Simulation summary

r2SCAN+rVV10 predicts that Br2(ads) on surface-fluorinated α-phase Al2O3(0001) with 15.3 bridging F per 100 Å² (adsorbed as the whole molecule, 0.73 per square nanometre) (remark: not checked against measurements) has an adsorption energy (negative if bound) of -0.21 eV.
rev-vdW-DF2//r2SCAN+rVV10 predicts that NF3 adsorbed on fluorinated monoclinic HfO2(001) with 7.6 bridging F per nm² (adsorbed as the whole molecule, 0.95 per square nanometre) (remark: not checked against measurements; one of several forms of this termination; the surface is metastable, as it has a lower form; at best metastable, as a reacted form is lower in r2SCAN+rVV10) has an adsorption energy (negative if bound) of -0.35 eV.
ωB97M-V//r2SCAN+rVV10 gives AsH3 adsorbed on Si(100)-(2×1), with one H on each dimer atom (coverage 0.85 per nm², intact) (remark: not checked against measurements) an adsorption energy (negative if bound) of -0.24 eV.
r2SCAN+rVV10//rev-vdW-DF2 predicts that CH3 adsorbed on Al/Sc-terminated Al3Sc(111) precovered with 16.4 Al per nm² (1.16 nm² cell) (remark: the same calculation in rev-vdW-DF2 missed its lab check on clean surfaces; the surface itself rearranges) has an adsorption energy (negative if bound) of -2.29 eV and a change in adsorption energy from the clean surface (positive if weaker) of -0.22 eV.
RPBE-D3//r2SCAN+rVV10 predicts that acetic acid adsorbed on hydroxylated rutile SnO2(110), with 4.7 terminal OH and 4.7 bridging OH per nm² (adsorbed as the whole molecule, 0.78 per square nanometre) (remark: not checked against measurements; depends on the slab's thickness) has an adsorption energy (negative if bound) of -0.55 eV.
ωB97M-V//r2SCAN+rVV10 predicts that ZnMe2 adsorbed on bare Ge(100), with buckled dimers (p(2×2)) (adsorbed as the whole molecule, 0.78 per square nanometre) (remark: the same calculation in r2SCAN+rVV10 missed its lab check; at best metastable, as a reacted form is lower in r2SCAN+rVV10) has an adsorption energy (negative if bound) of -0.78 eV.
ωB97M-V//r2SCAN+rVV10 predicts that SiH2I2 adsorbed on β-Si3N4(0001) with 6.0 F and 6.0 NH per nm² (coverage 0.67 per nm², intact) (remark: not checked against measurements) has an adsorption energy (negative if bound) of -0.55 eV.
rev-vdW-DF2 predicts that CO on O-precovered Rh(211) (15.0 O/nm²) (cell cross-section 1.07 nm^2) (remark: this method missed its lab check on clean surfaces; an adsorbed state may be short-lived; the search may have missed a lower arrangement of the layer) has an adsorption energy (negative if bound) of -1.04 eV and a change in adsorption energy from the clean surface (positive if weaker) of 1.13 eV.
r2SCAN+rVV10 predicts that AlH3(NEtMe2) adsorbed on bare Cu(111) (coverage 1.14 per nm², intact) (remark: this method missed its lab check; at best metastable, as a reacted form is lower in r2SCAN+rVV10) has an adsorption energy (negative if bound) of -2.00 eV.
RPBE predicts that Ta(110) with adsorbed HCl and no other surface species or termination layer (adsorbed as the whole molecule, 0.81 per square nanometre) (remark: the same calculation in r2SCAN+rVV10 missed its lab check; at best metastable, as a reacted form is lower in r2SCAN+rVV10) has an adsorption energy (negative if bound) of -0.05 eV.
HSE06-D3//r2SCAN+rVV10 gives ZrCl4 on the GaN(0001) surface with 3/4 ML NH2 and 1/4 ML NH3 on the top Ga atoms (adsorbed as the whole molecule, 0.95 per square nanometre) (remark: not checked against measurements; the slab has an unscreened polarization field) an adsorption energy (negative if bound) of -1.97 eV.
r2SCAN+rVV10//rev-vdW-DF2 predicts that Ru(CH3)Cp(CO)2 adsorbed on Ru(0001) (remark: the same calculation in rev-vdW-DF2 missed its lab check) has an adsorption energy (negative if bound) of -3.33 eV and a formation energy (against Ru(s), CH4(g), H2O(g) and H2(g)) of 8.47 eV.
r2SCAN+rVV10//rev-vdW-DF2 predicts that CH4 adsorbed on Ir(111) precovered with 7.8 CH per nm² (1.03 nm² cell) (remark: the same calculation in rev-vdW-DF2 missed its lab check on clean surfaces) has an adsorption energy (negative if bound) of -0.19 eV and a change in adsorption energy from the clean surface (positive if weaker) of -0.01 eV.
rev-vdW-DF2//r2SCAN+rVV10 predicts that Pt(MeCp)Me3 adsorbed on fluorinated monoclinic ZrO2(-111), with 18.0 F per nm² (adsorbed as the whole molecule, 0.75 per square nanometre) (remark: not checked against measurements; the surface is metastable, as it has a lower form; a bond of the surface opens) has an adsorption energy (negative if bound) of -0.58 eV.
rev-vdW-DF2 gives SiH3(NMe2) adsorbed on bare θ-TaN(0001), ending in Ta (coverage 1.12 per nm², intact) (remark: the same calculation in r2SCAN+rVV10 missed its lab check; the surface is metastable, as it has a lower form; at best metastable, as a reacted form is lower in r2SCAN+rVV10) an adsorption energy (negative if bound) of -3.51 eV.
optB88-vdW//rev-vdW-DF2 gives ZnF2 adsorbed on the W(110) surface (remark: the same calculation in rev-vdW-DF2 missed its lab check; an adsorbate has partly split; some starts fell apart, so it may be short-lived) an adsorption energy (negative if bound) of -2.75 eV and a formation energy (against Zn(s), HF(g) and H2(g)) of -2.45 eV.
ωB97M-V//r2SCAN+rVV10 predicts that O3 adsorbed on bare hexagonal La2O3(0001) (coverage 0.83 per nm², intact) has an adsorption energy (negative if bound) of -0.95 eV.
HSE06-D3//r2SCAN+rVV10 predicts that CrCp2 adsorbed on α-cristobalite SiO2(101) with 4.9 single silanols per nm² (adsorbed as the whole molecule, 0.61 per square nanometre) (remark: the same calculation in r2SCAN+rVV10 missed its lab check) has an adsorption energy (negative if bound) of -0.79 eV.
RPBE predicts that atomic fluorine adsorbate on unpassivated RuO2(110) (coverage of 0.85 nm⁻²) (remark: the same calculation in r2SCAN+rVV10 missed its lab check; the slab's magnetism is unchecked) has an adsorption energy (negative if bound) of -3.64 eV and an adsorption energy (against half a free F2 molecule) of -2.66 eV.
RPA@PBEsol//r2SCAN+rVV10 gives Al(111) with adsorbed HF and no other surface species or termination layer (adsorbed as the whole molecule, 0.91 per square nanometre) (remark: not checked against measurements) an adsorption energy (negative if bound) of -0.04 eV.
r2SCAN+rVV10//rev-vdW-DF2 gives Si3H8 adsorbed on Si-terminated tetragonal MoSi2(112) precovered with 12.1 O per nm² (1.24 nm² cell) (remark: the same calculation in rev-vdW-DF2 missed its lab check on clean surfaces; the surface itself rearranges; the layer has a lower arrangement that the search missed; may include a further rebuilding of the surface) an adsorption energy (negative if bound) of -0.76 eV.
r2SCAN+rVV10//rev-vdW-DF2 gives AlH3(N(CH3)3) adsorbed on Al/Ni-terminated NiAl(110) (remark: the same calculation in rev-vdW-DF2 missed its lab check) an adsorption energy (negative if bound) of -2.34 eV and a formation energy (against Al(s), CH4(g), NH3(g) and H2(g)) of 0.59 eV.
r2SCAN+rVV10 predicts that HNEtMe adsorbed on bare C54-TiSi2(001) (adsorbed as the whole molecule, 0.64 per square nanometre) (remark: not checked against measurements; the thin slab distorts; the surface is metastable, as it has a lower form) has an adsorption energy (negative if bound) of -1.45 eV.
vdW-DF2 gives Ti(0001) with adsorbed CO and no other surface species or termination layer (adsorbed as the whole molecule, 0.84 per square nanometre) (remark: the same calculation in r2SCAN+rVV10 missed its lab check) an adsorption energy (negative if bound) of -2.84 eV.
r2SCAN+rVV10 predicts that (benzene)(1,3-cyclohexadiene)ruthenium adsorbed on TiN(111), with a full layer of O in the places of the next N, and H on one O in three (coverage 1.08 per nm², intact) (remark: not checked against measurements; an idealized termination) has an adsorption energy (negative if bound) of -0.96 eV.
r2SCAN+rVV10//rev-vdW-DF2 gives Al(CH3CH(CH2)CH3)2(Me-amd)/IrAl(110) (Al/Ir-terminated) (Me-amd: N,N'-dimethylacetamidinate) (remark: the same calculation in rev-vdW-DF2 missed its lab check) an adsorption energy (negative if bound) of -2.68 eV and a formation energy (against Al(s), CH4(g), NH3(g) and H2(g)) of 6.97 eV.
HSE06-D3//r2SCAN+rVV10 predicts that Pt(MeCp)Me3 adsorbed on bare anatase TiO2(101) (adsorbed as the whole molecule, 0.86 per square nanometre) (remark: not checked against measurements) has an adsorption energy (negative if bound) of -1.10 eV.
optB88-vdW//rev-vdW-DF2 gives AlH3(N(CH3)3) on the Al-terminated Al3Ta(110) surface (remark: the same calculation in rev-vdW-DF2 missed its lab check) an adsorption energy (negative if bound) of -1.53 eV and a formation energy (against Al(s), CH4(g), NH3(g) and H2(g)) of 0.86 eV.
rev-vdW-DF2 gives BH2Cl adsorbed on Mo(111) (remark: this method missed its lab check; some starts fell apart, so it may be short-lived) an adsorption energy (negative if bound) of -2.55 eV and a formation energy (against BH3(g), HCl(g) and H2(g)) of -3.51 eV.
RPBE gives O adatom on clean Ag(111) (coverage of 0.87 nm⁻²) (remark: the same calculation in r2SCAN+rVV10 missed its lab check) an adsorption energy (negative if bound) of -3.14 eV and an adsorption energy (against half a free O2 molecule) of -0.24 eV.
r2SCAN+rVV10 predicts that ZrCl4 adsorbed on bare Ni(111) (coverage 1.20 per nm², intact) (remark: this method missed its lab check) has an adsorption energy (negative if bound) of -2.58 eV.
r2SCAN+rVV10//rev-vdW-DF2 predicts that surface-bound CH3NCH2 on (210)-oriented TiSi (silicon termination, axial lengths b < c < a) (remark: the same calculation in rev-vdW-DF2 missed its lab check) has an adsorption energy (negative if bound) of -1.78 eV and a formation energy (against CH4(g), NH3(g) and H2(g)) of 1.71 eV.